LO phonon: theory against experiment

PbF2 (Fm-3m): calculated: PBE0 326 cm⁻¹; PBEsol 321 cm⁻¹; PBE 309 cm⁻¹; HSE06 324 cm⁻¹; r2SCAN 328 cm⁻¹ | lab: 340 cm⁻¹ (fluorite, 100 K); 338 cm⁻¹ (fluorite, 298 K)
rock-salt MgS (Fm-3m): calculated: LDA 404 cm⁻¹; PBEsol 397 cm⁻¹; r2SCAN+D3 415 cm⁻¹; r2SCAN+D4 412 cm⁻¹; r2SCAN 407 cm⁻¹ | lab: 430 cm⁻¹ (NaCl type)
γ-CuBr: calculated: r2SCANh 161 cm⁻¹; LDA 177 cm⁻¹; PBE0 159 cm⁻¹; PBE 145 cm⁻¹; r2SCAN 158 cm⁻¹ | lab: 169 cm⁻¹ (zinc blende, 190 K, Raman)
fluorite-type SrCl2: calculated: PBE 217 cm⁻¹; LDA 236 cm⁻¹; PBEsol 226 cm⁻¹; HSE06 224 cm⁻¹; r2SCAN 227 cm⁻¹ | lab: 243 cm⁻¹ (fluorite)